DFT results

crystal  space group  case  functional  calculated electronic band gap [eV]
C1 N3 Ta2 V2  No. 12  at the lattice parameters of Ta₂Nb₂CN₃  PBE  0.0